We ran r2SCAN+rVV10 on vacancy-compensated Sc-doped Pca2₁ HfO2, Sc on 6.25% of cation sites and vacancies on 1.56% of O sites (clamped to the polar phase's (111) plane at -3% biaxial strain, in its own lowest orientation, one quasi-random Hf30Sc2O63 cell) and found that its effective coordination number around Sc is 6.3, its average bond length of Sc is 2.111 Å, its effective coordination number around Hf is 6.7, its average bond length of Hf is 2.106 Å, its effective coordination number around O is 3.4 and its average bond length of O is 2.105 Å.